DFT results

When ordered YTe0.75Se1.25 (#42) is calculated with hybrid DFT (HSE06) (remark: doubtful: the cell and its end members may not have kept one structure), the energy of mixing from YTe2 and YSe2 in the P4/nmm structure is 31.21 meV/atom.